First-principles data

TlScF4 (P4/mmm, no. 123) | GGA-PBE | electron band mass: 0.59 m_0
YInAlN3 (P-3m1, no. 164), P-3m1 order with 33% unlike pairs | r²SCAN | electron band mass: 0.49 m_0
BiAlO3 (R3m, no. 160), at 7.5 GPa | GGA-PBE | electron band mass: 0.27 m_0
BaSrHf2O6 (Imm2, no. 44), +3.38% shear strain between [100] and [010] | r²SCAN | electron band mass: 0.56 m_0
ZrGeO4 (P4/nbm) | GGA-PBE | electron band mass: 0.98 m_0
ZnGeO2 (P4mm, no. 99) | rev-vdW-DF2 | electron band mass: 0.87 m_0
TiSiC2 (P63mc), +1.6% biaxial strain in the (11-20) plane, other dimensions held | GGA-PBE (remark: doubtful: the k-points may have missed a band edge, or a crossing of bands) | electron band mass: 0.74 m_0
LaSbSc2O6 (R32, no. 155), at 4 GPa | r²SCAN | electron band mass: 0.45 m_0